Simulation summary

When K$_2$Cd (P6/mmm) is calculated with HSE06, the second-order elastic constant C$_{13}$ is 1.44 GPa, the second-order elastic constant C$_{33}$ is 16.35 GPa, the second-order elastic constant C$_{44}$ is 0.76 GPa, the ν$_H$ is 0.401, the polycrystalline longitudinal sound velocity is 1.867 km s⁻¹ and the polycrystalline shear wave velocity is 0.759 km s⁻¹.

When InGaTe$_2$ (P3m1) is calculated with r2SCAN+D3(BJ), the second-order elastic constant C$_{13}$ is 10.16 GPa, the second-order elastic constant C$_{33}$ is 27.66 GPa, the second-order elastic constant C$_{44}$ is 7.94 GPa and the ν$_H$ is 0.261.

We ran r2SCAN on CaBe2Ge2-type UCo$_2$P$_2$ and found that its second-order elastic constant C$_{13}$ is 127.9 GPa, its second-order elastic constant C$_{33}$ is 343.3 GPa, its second-order elastic constant C$_{44}$ is 111.5 GPa, its largest single-site spin moment (m$_{max}$) is 1.615 μB, its ν$_H$ is 0.287 and its polycrystalline longitudinal sound velocity is 5.584 km s⁻¹.

When 1T-TaTe$_2$ (P$\bar{3}$m1) is calculated with r2SCAN+rVV10, the second-order elastic constant C$_{13}$ is 14.70 GPa, the second-order elastic constant C$_{33}$ is 36.33 GPa, the second-order elastic constant C$_{44}$ is 13.98 GPa and the ν$_H$ is 0.220.

We ran r2SCAN on Mg2ZrGeO6 (R3) and found that its second-order elastic constant C$_{13}$ is 117.5 GPa, its second-order elastic constant C$_{33}$ is 315.8 GPa, its second-order elastic constant C$_{44}$ is 108.9 GPa, its ν$_H$ is 0.269, its polycrystalline longitudinal sound velocity is 8.273 km s⁻¹ and its polycrystalline shear wave velocity is 4.651 km s⁻¹.

We ran PBEsol on MgCd$_4$Se$_5$ (I$\bar{4}$) and found that its second-order elastic constant C$_{13}$ is 45.46 GPa, its second-order elastic constant C$_{33}$ is 62.51 GPa, its second-order elastic constant C$_{44}$ is 22.05 GPa, its ν$_H$ is 0.366, its polycrystalline longitudinal sound velocity is 3.705 km s⁻¹ and its polycrystalline shear wave velocity is 1.704 km s⁻¹.

When Fe6IrGa (R-3m) is calculated with r2SCAN, the second-order elastic constant C$_{13}$ is 91.38 GPa, the second-order elastic constant C$_{33}$ is 341.4 GPa, the second-order elastic constant C$_{44}$ is 56.85 GPa, the largest single-site spin moment (m$_{max}$) is 3.026 μB, the ν$_H$ is 0.326 and the polycrystalline longitudinal sound velocity is 5.272 km s⁻¹.

We ran PBEsol on Zn$_2$SnSiP$_4$ (I$\bar{4}$) and found that its second-order elastic constant C$_{13}$ is 61.47 GPa, its second-order elastic constant C$_{33}$ is 123.0 GPa, its second-order elastic constant C$_{44}$ is 60.51 GPa, its ν$_H$ is 0.261, its polycrystalline longitudinal sound velocity is 5.933 km s⁻¹ and its polycrystalline shear wave velocity is 3.373 km s⁻¹.

When MnCo3Ga4 (P4/mmm) is calculated with PBEsol, the second-order elastic constant C$_{13}$ is 155.4 GPa, the second-order elastic constant C$_{33}$ is 195.2 GPa, the second-order elastic constant C$_{44}$ is 120.1 GPa, the largest single-site spin moment (m$_{max}$) is 2.391 μB, the ν$_H$ is 0.306 and the polycrystalline longitudinal sound velocity is 5.616 km s⁻¹.

We ran LDA on BaPbCl$_4$ (P4/mmm) and found that its second-order elastic constant C$_{13}$ is 37.63 GPa, its second-order elastic constant C$_{33}$ is 79.23 GPa, its second-order elastic constant C$_{44}$ is 9.90 GPa, its ν$_H$ is 0.376, its polycrystalline longitudinal sound velocity is 3.800 km s⁻¹ and its polycrystalline shear wave velocity is 1.695 km s⁻¹.

We ran PBEsol on Ba$_3$Ta$_2$CrO$_9$ (P$\bar{3}$m1) and found that its second-order elastic constant C$_{13}$ is 110.9 GPa, its second-order elastic constant C$_{33}$ is 310.0 GPa, its second-order elastic constant C$_{44}$ is 109.9 GPa, its largest single-site spin moment (m$_{max}$) is 2.049 μB, its ν$_H$ is 0.252 and its polycrystalline longitudinal sound velocity is 6.192 km s⁻¹.

We ran r2SCAN+D3(BJ) on Li$_2$PdBr$_6$ (R$\bar{3}$) and found that its second-order elastic constant C$_{13}$ is 9.07 GPa, its second-order elastic constant C$_{33}$ is 23.79 GPa, its second-order elastic constant C$_{44}$ is 6.42 GPa and its ν$_H$ is 0.263.

We ran r2SCAN on Ni$_4$Ag$_3$ (I4/mmm) and found that its second-order elastic constant C$_{13}$ is 128.0 GPa, its second-order elastic constant C$_{33}$ is 162.5 GPa, its second-order elastic constant C$_{44}$ is 68.77 GPa, its largest single-site spin moment (m$_{max}$) is 0.719 μB, its ν$_H$ is 0.349 and its polycrystalline longitudinal sound velocity is 4.606 km s⁻¹.

When Ti$_2$Co$_4$Al$_3$ (P$\bar{3}$m1) is calculated with r2SCAN, the second-order elastic constant C$_{13}$ is 73.29 GPa, the second-order elastic constant C$_{33}$ is 355.7 GPa, the second-order elastic constant C$_{44}$ is 76.46 GPa, the largest single-site spin moment (m$_{max}$) is 1.288 μB, the ν$_H$ is 0.254 and the polycrystalline longitudinal sound velocity is 6.670 km s⁻¹.

When SmSnO (P4/nmm) (on the lattice of LuSnO) is calculated with PBEsol, the second-order elastic constant C$_{13}$ is 73.92 GPa, the second-order elastic constant C$_{33}$ is 141.3 GPa, the second-order elastic constant C$_{44}$ is 35.92 GPa, the largest single-site spin moment (m$_{max}$) is 5.011 μB, the ν$_H$ is 0.330 and the polycrystalline longitudinal sound velocity is 4.164 km s⁻¹.

We ran PBEsol on W$_4$Mn$_3$ (R$\bar{3}$m) and found that its second-order elastic constant C$_{13}$ is 181.4 GPa, its second-order elastic constant C$_{33}$ is 467.3 GPa, its second-order elastic constant C$_{44}$ is 110.0 GPa, its largest single-site spin moment (m$_{max}$) is 1.898 μB, its ν$_H$ is 0.315 and its polycrystalline longitudinal sound velocity is 5.269 km s⁻¹.

We ran PBEsol on Ba$_2$SrCl$_6$ (P$\bar{6}$2m) and found that its second-order elastic constant C$_{13}$ is 27.42 GPa, its second-order elastic constant C$_{33}$ is 57.72 GPa, its second-order elastic constant C$_{44}$ is 20.18 GPa, its ν$_H$ is 0.307, its polycrystalline longitudinal sound velocity is 4.017 km s⁻¹ and its polycrystalline shear wave velocity is 2.118 km s⁻¹.

When Fe$_2$AuCo$_2$NiGa$_2$ (P$\bar{4}$m2) is calculated with r2SCAN (remark: doubtful: it relaxed to a cell whose proportions differ from the given one's by over 8%), the second-order elastic constant C$_{13}$ is 162.1 GPa, the second-order elastic constant C$_{33}$ is 222.8 GPa, the second-order elastic constant C$_{44}$ is 103.2 GPa, the largest single-site spin moment (m$_{max}$) is 3.108 μB, the ν$_H$ is 0.331 and the polycrystalline longitudinal sound velocity is 4.824 km s⁻¹.

When CdMg$_7$S$_6$Se$_2$ (P3m1) is calculated with r2SCAN, the second-order elastic constant C$_{13}$ is 38.35 GPa, the second-order elastic constant C$_{33}$ is 98.10 GPa, the second-order elastic constant C$_{44}$ is 16.91 GPa, the ν$_H$ is 0.346, the polycrystalline longitudinal sound velocity is 5.527 km s⁻¹ and the polycrystalline shear wave velocity is 2.680 km s⁻¹.

In the lab, AgGaS2 (I-42d) shows a C13 of 59.2 GPa (chalcopyrite, Brillouin scattering), a C33 of 75.8 GPa (chalcopyrite, Brillouin scattering), a C44 of 24.1 GPa (chalcopyrite, Brillouin scattering) and a Poisson's ratio of 0.37. When chalcopyrite AgGaS$_2$ (I$\bar{4}$2d) is calculated with LDA, the second-order elastic constant C$_{13}$ is 67.82 GPa, the second-order elastic constant C$_{33}$ is 87.98 GPa, the second-order elastic constant C$_{44}$ is 24.17 GPa, the ν$_H$ is 0.379, the polycrystalline longitudinal sound velocity is 4.648 km s⁻¹ and the polycrystalline shear wave velocity is 2.051 km s⁻¹.

We ran PBEsol on LiLa2AgO2S2 (P-4m2) and found that its second-order elastic constant C$_{13}$ is 51.11 GPa, its second-order elastic constant C$_{33}$ is 98.81 GPa, its second-order elastic constant C$_{44}$ is 34.90 GPa, its ν$_H$ is 0.278, its polycrystalline longitudinal sound velocity is 4.759 km s⁻¹ and its polycrystalline shear wave velocity is 2.640 km s⁻¹.

We ran PBEsol on Hf$_3$Mn$_3$Ru$_4$Ir$_2$ (P4/mmm) and found that its second-order elastic constant C$_{13}$ is 187.9 GPa, its second-order elastic constant C$_{33}$ is 298.0 GPa, its second-order elastic constant C$_{44}$ is 128.3 GPa, its largest single-site spin moment (m$_{max}$) is 3.474 μB, its ν$_H$ is 0.307 and its polycrystalline longitudinal sound velocity is 5.011 km s⁻¹.

When MnCo$_2$Pt$_9$ (P4/mmm) is calculated with r2SCAN, the second-order elastic constant C$_{13}$ is 189.5 GPa, the second-order elastic constant C$_{33}$ is 331.8 GPa, the second-order elastic constant C$_{44}$ is 115.8 GPa, the largest single-site spin moment (m$_{max}$) is 4.142 μB, the ν$_H$ is 0.323 and the polycrystalline longitudinal sound velocity is 4.483 km s⁻¹.

When Sc$_4$TiCd$_5$ (P4/mmm) is calculated with PBEsol, the second-order elastic constant C$_{13}$ is 72.15 GPa, the second-order elastic constant C$_{33}$ is 98.41 GPa, the second-order elastic constant C$_{44}$ is 67.28 GPa, the largest single-site spin moment (m$_{max}$) is 0.395 μB and the ν$_H$ is 0.309.